DFT results

Within r2SCAN, ZrN (Fm-3m) (isotropic in-plane tensile strain, (111) orientation, out-of-plane lattice spacing optimized) is found to have a lowest phonon frequency (over a small supercell's wavevectors without the translations, negative if imaginary, at 10% biaxial strain) of 1.27 THz.